Formula  Symmetry  Method  Result
Mn<sub>2</sub>VSn  Fm-3m  PBEsol  density ρ 8.86 g/cm³; density of states at the Fermi energy 0.64 per eV per atom
Mg<sub>2</sub>ZrBr<sub>6</sub>  P3m1  HSE06  calculated E<sub>g</sub>^dir 1.75 eV